Computed values

Calculations on I bound to the Ru vacancy in RuAl in Pm-3m with DFT (r2SCAN) (remark: not checked against measurements; the lowest interstitial has a host atom off its site, which may take a high barrier to reach; the small cell strains the interstitial, raising its energy) yield a common logarithm of the vacancy content per matrix atom that puts half of the I in I–vacancy complexes at 100 °C of -84.3, a common logarithm of the vacancy content per matrix atom that puts half of the I in I–vacancy complexes at 400 °C of -46.6 and a common logarithm of the vacancy content per matrix atom that puts half of the I in I–vacancy complexes at 800 °C of -29.1. Calculations on I bound to the Ta vacancy in TaC in Fm-3m with RPBE on rescaled r²SCAN geometries (remark: not checked against measurements; the small cell strains the interstitial, raising its energy) yield a common logarithm of the vacancy content per matrix atom that puts half of the I in I–vacancy complexes at 100 °C of -98.4, a common logarithm of the vacancy content per matrix atom that puts half of the I in I–vacancy complexes at 400 °C of -54.3 and a common logarithm of the vacancy content per matrix atom that puts half of the I in I–vacancy complexes at 800 °C of -33.9.